First-principles data

compound	space group	theory	r²SCAN energy gap without spin-orbit interaction [eV]
BiMgF5	Immm	r2SCAN	3.92
monoclinic IrBrF₂	C2/m, #12	r2SCAN	1.49
cubic ZnIr₂Te₄	Fd3̄m, #227	r2SCAN	0.68
rhombohedral RbAg₂YCl₆	R3, #146	r2SCAN	2.99